OsC3O3Cl2 in C2/m by r2SCAN+rVV10 => hole mass (along a) 2.8 m_e, hole mass (along b) 12 m_e
Cs3AcBi2O6 in P-3m1, No. 164 by r2SCAN+rVV10 => hole mass (in the ab plane) 2.0 m_e, hole mass (along c) 1.6 m_e